{"compound": "surface step Si₂H₆* + Br* → SiH₃SiH₂* + HBr* on the Si-terminated TaSi₂(101̄2) surface carrying 7.9 preadsorbed Br per nm²", "system": "1.53 nm² cell", "method": "rev-vdW-DF2", "remark": "this method missed its lab check on clean surfaces' barriers; the surface itself rearranges; an adsorbed state may be short-lived; the layer has a lower arrangement that the search missed; the barrier may be too high, as the path starts above the reactants' lowest state; the layer rearranges into a higher form than its reference, and a lower one may exist; may include a further rebuilding of the surface", "Ea of the reverse step, with the products adsorbed apart as the reference [eV]": 1.09}
{"compound": "initially bare α-Al₂O₃(11̄02) slab carrying 12.3 adsorbed HF per nm²", "system": "1.22 nm² cell", "method": "r2SCAN+rVV10", "remark": "a rebuilt layer, which a real surface needn't reach; from a provisional projection", "mean ICOHP of the intact Al–O back bonds before modification, for surface Al bonded to 1 F of the added atoms [eV]": -4.74, "back-bond strength as mean ICOHP after modification, intact Al–O bonds of surface Al bonded to 1 added F [eV]": -5.02}
{"compound": "Si(OH)₂F–OSi(OH)₃ + H2O (aqueous Si–O cleavage, SiO₂ cluster model)", "system": "4 further explicit waters, in pure water, associative path", "method": "ωB97M-V/C-PCM//B3LYP-D4", "remark": "this method missed its lab check", "Int3 adduct free energy vs. free reactants (25 °C) [kJ/mol]": 46.9, "Gibbs free energy of the fourth transition state (Si-O bond cleavage) relative to the separated reactants at 25 °C [kJ/mol]": 52.8, "Gibbs free energy of the product complex relative to the separated reactants at 25 °C [kJ/mol]": 22.2}
{"compound": "4H-SiC", "space_group": "P63mc", "system": "interstitial P", "method": "r2SCAN with HSE06 band edges", "remark": "a lower state may be missing; the guest may have taken a host atom's site; an unsure finite-size correction; the host's gap may be too narrow", "(5+/3+) charge transition level above the VBM [eV]": 0.54, "(5+/3+) charge transition level below the CBM [eV]": 2.60}
{"compound": "pristine W(110) slab", "system": "band of the W-O stretch of O bonded to Mo and W (mixed with the Mo-O stretch of O bonded to Mo and W; one mode per cell) at the reacting site after the step MoO2Cl2 → MoOCl2* + O*, 1.1 nm² cell", "method": "rev-vdW-DF2", "remark": "the product may have lower forms", "avg. bond length (stretching bonds) [Å]": 1.967}
{"compound": "Ta (tantalum)", "space_group": "No. 136", "system": "Liᵢ migration", "method": "PBEsol on r2SCAN geometries", "remark": "the same calculation in r2SCAN missed its lab check", "highest transition-state energy, with the substitutional dopant as the zero of energy [eV]": 2.29}
{"compound": "gas-phase protonolysis TS for SiClF(CH₃)₂ + HF → SiClF₂CH₃ + CH₄", "system": "singlet path", "method": "ωB97X-D3(BJ)", "r_H–C (forming bond) [Å]": 1.31, "Mayer bond order of the incipient H···C bond": 0.46}
{"compound": "individual platinum atom adsorbed on the (110) surface of copper under an equibiaxial compressive strain of 1.5%", "method": "r2SCAN+rVV10", "energy change on swapping places with a surface atom [eV]": -0.277}
{"compound": "reaction Ni(CH3CH(CH3)NC(CH3)NC(CH3)CH3)(iPr-amd)* → Ni(iPr-amd)* + CH3CH(CH3)NC(CH3)NC(CH3)CH3* on Al-terminated Ni2Al3(10-11)", "system": "iPr-amd: N,N'-diisopropylacetamidinate", "method": "rev-vdW-DF2", "remark": "the saddle has no imaginary mode on a rigid slab", "transition-state Ni–N bond length for the bond being broken [Å]": 2.31, "q_Bader(ads) at the TS [e]": -3.65, "ZPE difference between transition state and initial state [eV]": -0.01}
{"compound": "bare rutile TiO2(110)", "system": "ordered monolayer of the phosphonic acid C18H39O3P (R-PO(OH)2 → RPO3H* + H*, R = octadecyl, H* on a surface anion), 2.61 molecules per nm², 1 per cell", "method": "rev-vdW-DF2", "remark": "not checked against measurements; sensitive to the slab's thickness", "reaction energy per molecule relative to the uncoated surface and gas-phase molecules (negative = favorable) [eV]": -3.99, "reaction energy per unit area relative to the uncoated surface and gas-phase molecules (negative = favorable) [eV/nm²]": -10.4}
{"compound": "hydrogen-terminated Si₀.₅Ge₀.₅ (100)-(2×1) with singly capped dimer atoms, modified by adding 4.9 × 10¹⁴ cm⁻² of HF", "system": "recoil ejection of SiF3 from the surface, kick along the outward normal to the group SiF3 as a whole, which has 1 Si-Ge bond to the surface and whose Si lies 1.44 Å below the highest atom, 1.22 nm² cell at 0 K", "method": "r²SCAN", "silicon–germanium bond length to the surface before the kick [Å]": 2.35, "mean Si-F bond length within the group before the kick [Å]": 1.59, "total Bader charge of the group before recoil [e]": -0.09}
{"compound": "gas-phase reaction of Ru(CH₂CHCH₂)₂ with NH₃ giving the oxidative-addition product RuH(CH₂CHCH₂)₂(NH₂)", "method": "CCSD(T)//ωB97X-D3(BJ)", "remark": "the same calculation in ωB97M-V missed its lab check on activation energies; its basis overbinds saddles with such heavy atoms, so the barrier is probably too low", "singlet TS enthalpy relative to isolated reactants (T = 298 K) [kJ/mol]": -2.9}
{"compound": "gaseous pyrrolidine", "system": "N atom (bonded to H and 2 C), isolated molecule", "method": "all-electron r2SCAN ΔSCF on r2SCAN+rVV10 geometries", "ΔBE(N 1s) vs. gas-phase NH₃ (reference N bonded to 3 H) [eV]": -0.97}
{"compound": "beta-Ga2O3", "space_group": "C2/m", "system": "Fe on Ga's site next to Mg on Ga's site, charge +1, spin 3/2, on the Ga site with 6 O at a mean 2.00 Å and the Ga site with 6 O at a mean 2.00 Å, about C1 symmetry", "method": "HSE", "remark": "the ground state is unsure", "spin population summed over all Fe atoms [electrons]": 2.86, "spin population summed over all Ga atoms [electrons]": 0.03, "spin population summed over all Mg atoms [electrons]": 0.00, "spin population summed over all O atoms [electrons]": 0.11}
{"compound": "amorphous In-Zn mixed oxide with a molar In-to-Zn ratio of 1:2", "system": "Zn atom (neighbours O at 1.84, 1.92 and 1.93 Å; nearest metal Zn at 2.79 Å; 2.15 Å from the defect) at an O vacancy (charge +2; the missing O was bonded to 2 In and 2 Zn; nearest metals Zn at 2.2 Å, In at 2.5 Å, Zn at 2.6 Å, In at 2.6 Å and Zn at 3.3 Å)", "method": "r2SCAN ΔSCF", "remark": "not checked against measurements; a learned potential made the glass; without the cell's charged background, about 0.2 eV higher per unit of positive charge", "Zn 2p core-level shift (CLS) from the mean Zn binding energy in the pristine film [eV]": 0.86}
{"compound": "wurtzite gallium nitride", "space_group": "No. 186", "system": "Fᵢ-Hᵢ, net spin 0 μB at charge +2 and 1 μB at charge +1", "method": "r²SCAN", "remark": "the same atoms are lower as another defect; it has rearranged away from the named sites; one vibration describes it poorly; from an extrapolated curve; such barriers missed their lab check, and real ones can be far lower", "electron capture barrier Eb (classical, CCD, initial charge state q = +2) [eV]": 0.65, "Marcus barrier for electron capture in charge state +2 [eV]": 0.19, "Marcus hole-capture barrier, q = +1 [eV]": 0.47}
{"compound": "amorphous Ga-Zn oxide (Ga:Zn = 1:1)", "system": "O atom (bonded to 1 Ga and 3 Zn; to 1 Ga and 2 Zn without the defect; 2.76 Å from the defect) at an O vacancy with one H 3.9 Å away (charge -1; as H on metal; the missing O was bonded to 3 Ga; the metals nearest to the vacant site are Ga at 1.3 Å, Ga at 1.5 Å, Zn at 1.8 Å, Zn at 3.2 Å and Zn at 3.3 Å)", "method": "LAK on r2SCAN geometries", "remark": "such values missed their lab check; a learned potential made the glass; metals trap two of the electrons", "¹⁷O quadrupole coupling C_Q (eQV_zz/h) [MHz]": 4.00}
{"compound": "a single Pd adatom on Au(100)", "method": "r2SCAN+rVV10", "shortest distance to an Au atom at the most stable adsorption site [Å]": 2.65, "perpendicular height over the clean surface's highest atom, in the most favorable site [Å]": 1.50, "QTAIM (Bader) charge at the minimum-energy site [e]": 0.05, "absolute Hirshfeld spin moment of the adatom at its most stable site [Bohr magnetons]": 0.00}
{"compound": "amorphous Ga-Zn oxide (Ga:Zn = 5:1)", "system": "H on metal at an O vacancy holding one H (charge +1)", "method": "LAK on r2SCAN geometries", "remark": "such values missed their lab check, which had only other elements; a learned potential made the glass; some sites include a lasting rearrangement of the glass", "²H NQCC magnitude abs(C_Q), averaged over the 3 sites where it is bonded to 1 Ga and 1 Zn [MHz]": 0.085}
{"compound": "amorphous In-Ga mixed oxide with a molar In-to-Ga ratio of 1:5", "system": "O atom (bonded to 3 Ga at 1.83 to 2.09 Å), defect-free, quenched sample 4", "method": "LAK on r2SCAN geometries", "remark": "such values missed their lab check; a learned potential made the glass; the sign means little, as η is near 1", "¹⁷O quadrupole coupling C_Q (eQV_zz/h) [MHz]": 5.16}
{"compound": "amorphous Al2O3 between W(110) electrodes with 6.2 more O per nm²", "system": "O atom (bonded to 1 Al at 1.84 Å and 3 W at 2.10 to 2.21 Å; 3.3 Å from the defect's centre; 1.3 Å outside the electrode's outer plane) at an O vacancy (1.4 Å outside the electrode's outer plane) in a stack", "method": "LAK ΔSCF on r2SCAN geometries", "remark": "atoms' shifts narrowly missed their lab check; one small model of the interface; the stack has a lower, rebuilt form", "O 1s chemical shift relative to the same atom in the absence of the defect [eV]": 0.08}
{"compound": "clean β-Si₃N₄(0001) surface", "system": "N atom (in C6H14NSi; bonded to 2 C and Si) of reacted SiH3(NiPr2) (split into C6H14NSi (on N and Si), H (on Si) and 2 × H (on N)), coverage 0.67 per nm²", "method": "PBEsol ΔSCF on r2SCAN+rVV10 geometries", "remark": "not checked against measurements; the surface is metastable, as it has a lower form; other products may be lower", "N 1s core-level shift with respect to gaseous SiH₃(NiPr₂) (its N bound to 2 C and Si) [eV]": -0.20}
{"compound": "h-boron nitride", "space_group": "No. 194", "system": "C_B-Si_B, at the measured lattice, charge +1, spin 1/2, about C1 symmetry, nucleus: N with 1 C at 1.34 Å, 1 B at 1.48 Å and 1 Si at 1.74 Å, 1.74 Å from the atom with the most spin", "method": "PBEsol on HSE06 geometries", "isotropic ¹⁴N hfcc [MHz]": 23.9, "¹⁴N anisotropic hyperfine constant b (A∥ = a + 2b) [MHz]": 2.03, "CQ(¹⁴N) [MHz]": 2.10, "Voronoi spin population of the atom [electrons]": 0.044}
{"compound": "2H-tungsten diselenide", "system": "Ta_W-Hᵢ, 2H polytype, at the measured lattice, charge 0, C2v symmetry, local vibrational mode: the highest of 3", "method": "HSE", "vibrational frequency in the harmonic approximation [cm^-1]": 1420}
{"compound": "short-circuited Ru(0001)/ZrO₂(111)/Ru(0001) capacitor with a polar Pca2_1 film", "system": "6 cation planes thick, hcp Ru strained to fit the film, abrupt single-domain model, polarization counted from cubic fluorite, with 1/2 F added for each outermost cation at its top interface, polarized away from the top interface", "method": "PBEsol on r2SCAN+rVV10 geometries", "remark": "not checked against measurements", "shift in the top-electrode electron injection barrier, referenced to the stoichiometric interface [eV]": 0.07}
{"compound": "Ge(100)-(2×1), with one H on each dimer atom", "system": "etch step (*Ge)2(*GeH)GeBr + Br2(g) → (*Ge)2GeBr2 + *GeHBr (Br2 breaking the Ge-Ge dimer bond), 1.28 nm² cell", "method": "r2SCAN+rVV10", "remark": "its k-points omit Γ, so the gap may be too wide", "energy of the highest occupied state of the initial slab, referenced to vacuum [eV]": -5.21, "lowest unoccupied level of the slab relative to the vacuum level before reaction [eV]": -3.82, "E_HOMO − E_vac of the slab (after the step, any gaseous product desorbed) [eV]": -5.44, "lowest unoccupied eigenvalue of the reacted slab, referenced to the vacuum level, with no gas-phase products present [eV]": -3.96}
{"compound": "reaction cyclo[C(CCH2)CCHCHCH]* → cyclo[CCCHCHCH]* + CH2C* on Co/Si-terminated CoSi2(110)", "method": "harmonic transition-state theory on rev-vdW-DF2", "remark": "this method missed its lab check on barriers; the barrier may be too low, as DFT didn't follow the whole path", "lg(k_fwd/s⁻¹) at 200 °C": -5.1, "lg(k_fwd/s⁻¹) at 300 °C": -1.8, "lg(k_fwd/s⁻¹) at 400 °C": 0.5}
{"compound": "P6₃mc phase of ZnO with 1.39% of its zinc atoms replaced by lutetium (5.9×10²⁰ cm⁻³)", "system": "periodic array of neutral dopants, at the undoped r2SCAN lattice", "method": "r²SCAN", "remark": "not checked against measurements", "SOC correction to EF − EC in a rigid-band model of the pristine host at equal electron density [eV]": 0.000}
{"compound": "amorphous multicomponent oxide with In, Ga and Zn cations in a mole ratio of 4:2:3", "system": "13 O atoms (those within 4 Å of the defect) at an O vacancy holding one H (charge -1; as H on metal; the missing O was bonded to 1 In, 1 Ga and 1 Zn; nearest metals Ga at 1.8 Å, Zn at 2.5 Å, In at 2.6 Å, Zn at 3.0 Å and In at 3.5 Å)", "method": "r²SCAN", "remark": "not checked against measurements; a learned potential made the glass; it may ionize in a larger cell; metals trap two of the electrons, and in HSE06 such forms are almost never as stable as charge +1; without the cell's charged background, about 0.2 eV higher per unit of positive charge", "mean initial-state ΔEB(O 1s) relative to the same atoms with no defect [eV]": 0.07}
{"compound": "single Ni atom adsorbed at the B step edge (triangular microfacet) of Pd(111)", "method": "transition-state theory on RPBE with PBEsol's prefactor", "remark": "the same calculation in r2SCAN+rVV10 missed its lab check on barriers; the slab's magnetism may be an artefact; only a scale, as the barrier is under 3 kT", "rate constant k(400 °C) per path for terrace hops [s⁻¹]": 2.3e+11}
{"compound": "single lead atom on the (111) face of rhodium", "method": "r2SCAN+rVV10", "remark": "this method missed its lab check on barriers; the slab's magnetism may be an artefact", "adatom migration barrier for hopping in the most favourable direction [eV]": 0.091}
{"compound": "VN (vanadium nitride)", "space_group": "No. 187", "system": "Si diffusion via vacancies, on N's site, paired with a vacancy of N", "method": "optB86b-vdW on r2SCAN geometries", "remark": "the same calculation in r2SCAN missed its lab check; a structure wasn't relaxed in its final electronic state; an upper bound", "Ea for diffusion at constant cv [eV]": 3.06}